Computed values

When an ordered monolayer of the silanetriol C8H20O3Si (O-H* + R-Si(OH)3 → O-Si(OH)2R* + H2O, R = octyl) on Si(111), with one OH on each top Si atom is calculated with r2SCAN+rVV10 on rev-vdW-DF2 geometries (remark: not checked against measurements; the silanes aren't cross-linked; a small difference, which magnifies errors), the reaction energy per additional molecule as coverage goes from 3.13 to 3.91 nm⁻² (negative if favourable) is -0.6 eV.